First-principles data

Compound  Symmetry  Case  Theory  Remark  Result
orthorhombic perovskite calcium zirconium oxide  -  Sr at the Zr position (SrZr), on 1 of 8 sublattice sites  DFT (LDA)  -  total spin moment m_s of the cell 2 μ_B; max. atomic spin moment m_s 0.484 μ_B
MgCd₅Se₄Te₂  P3m1  Bi at the Se position (BiSe) (site 3 of 4), on 1 of 12 sublattice sites  DFT-r2SCAN  -  substitutional energy 2.75 eV
Cd₃S₂Se  P6₃mc  -  DFT-PBEsol  -  cell volume per atom 25.7 A^3/atom
ScNbFeSiGe  Cm  -  DFT-r2SCAN  -  formation energy from the elements -0.51 eV/atom
V2Rh2In  I4/mmm  -  DFT-HSE06  -  cell volume per atom 14.6 A^3/atom
intermetallic MgZr₅In₆  P1̄  neutral In self-interstitial (Inᵢ), 24-atom cell, chemical potentials of the pure elements  DFT-HSE06  doubtful: it includes the strain energy of another functional's geometry  formation energy E_f 2.33 eV
intermetallic CsKZnSn  Amm2  neutral missing Cs atom (VCs), 32-atom supercell  r2SCAN+D3(BJ)  -  total spin moment m_s of the cell 1 μ_B; max. atomic spin moment m_s 0.081 μ_B
Mn₂Fe₂Co₂GaAl  P4̄m2  neutral missing Co atom (VCo), 32-atom cell, chemical potentials of the pure elements  DFT-PBEsol  doubtful  formation energy E_f 1.32 eV
TaNb₃V₂C₃ (tantalum niobium vanadium carbide)  P3m1  neutral Nb on the Ta site (Nb_Ta), 36-atom supercell  HISS  -  average DOS within approximately ±0.4 eV of the Fermi level 0.292 states/eV per atom
Mg₂PtAg₃O₆ (magnesium platinum silver oxide)  -  (010) thin film, approximately 14 Å in thickness, {11-20}-oriented in the parent hexagonal frame, calcium in place of the outermost magnesium  HISS  -  average DOS within approximately ±0.2 eV of the Fermi level 0.336 states/eV per atom
Pb₄SnS₅ (lead tin sulfide)  C2/m  Cl at the S position (ClS) (next to 5 Pb and 1 Sn), on 1 of 15 sublattice sites  PET-MAD-S 1.6 (machine-learned potential)  -  substitutional energy -0.45 eV
Al₂B₄SbPAs₄  Cm  -  DFT-PBEsol  -  compression modulus 104 GPa
intermetallic WPt₂  Immm  Y at the Pt position (YPt), on 1 of 18 sublattice sites  r2SCAN+D3(BJ)-ATM+SOC  doubtful: it includes the strain energy of another functional's geometry  substitutional energy 1.75 eV
Ni₆In₂N (nickel indium nitride)  P4/mmm  neutral missing Ni atom (VNi) (12-fold site), 36-atom cell, chemical potentials of the pure elements  DFT-r2SCAN  -  formation energy E_f 0.61 eV
Ga₄NP₂As  P3m1  -  HLE17  -  theoretical E_g 0.00 eV
LaH₂Cl  -  neutral missing La atom (VLa) in a sheet, 72-atom supercell  HSE12s  doubtful: the cell's symmetry or starting geometry may have kept it from a lower structure  conduction band minimum below the vacuum level 4.71 eV
intermetallic TiNbMo₅  Fmm2  Cr at the Mo position (CrMo) (site 4 of 5), with 10% chromium  DFT-HSE06  -  average DOS within approximately ±0.4 eV of the Fermi level 0.620 states/eV per atom
Sb₆S₄Se₂Te₃  Cm  2D sheet, 1-layer-thick film  PET-MAD-S 1.6+D3(BJ) (machine-learned potential)  -  energy of cleavage 0.31 J m-2
AuSb₃Se₃  P2₁/m  Sn at the Sb position (SnSb) (next to 2 Au and 3 Se), on 1 of 12 sublattice sites  OFR2  doubtful: it includes the strain energy of another functional's geometry  substitutional energy -0.28 eV
Rb₂Li₄SbBi  Pmm2  neutral missing Rb atom (VRb) (site 2 of 2), 32-atom supercell  BEEF-vdW  doubtful  total spin moment m_s of the cell 0.483 μ_B; max. atomic spin moment m_s 0.042 μ_B
Y₂CdMgAs₂O₂  P4̄m2  -  DFT-HSE06  -  conduction-band effective mass 1.13 m_0
HfZrS₂Te₂  -  Sb at the Te position (SbTe) in a sheet, with 25% antimony  DFT-HSE06  doubtful  work function 5.52 eV
Mg6In8Ga  R-3  neutral In interstitial, 30-atom cell  DFT (LDA)  -  average DOS within approximately ±0.4 eV of the Fermi level 0.398 states/eV per atom
AgP2F12  P-1  sheet, 1 layer  r2SCAN+D3(BJ)  -  formation energy from the elements -2.44 eV/atom
(101̄0)-oriented intermetallic Y₆GaSn₂ surface  P6̄2m  thickness t = 14.2 Å  DFT-r2SCAN  -  average DOS within approximately ±0.2 eV of the Fermi level 1.268 states/eV per atom
TiGa₃O₆ (titanium gallium oxide)  R3  -  rMS-RPBEl  -  magnetic moment 0.10 μB/atom
YCuO3  Pnma  -  DFT-PBEsol  -  theoretical E_g 0.21 eV
Au9Cu2Ag  Cmmm  -  DFT-r2SCAN  -  cell volume per atom 16.6 A^3/atom
CaS₂O₆  -  2D sheet  DFT-HSE06  -  ionization potential (IP) 9.26 eV
Na₃InP₂O₈  C2/m  -  r2SCAN0  -  theoretical largest eigenvalue gap in the neighborhood of the Fermi level 6.747 eV; theoretical HOMO-LUMO gap 6.747 eV
CaCo₂Si₂ (calcium cobalt silicide)  I4/mmm  (100) surface, thickness t = 11.5 Å  MVS  -  work function 4.09 eV
intermetallic Sr₂Au₂Bi  Cmmm  -  r2SCAN+SOC  -  average DOS within approximately ±0.2 eV of the Fermi level 0.284 states/eV per atom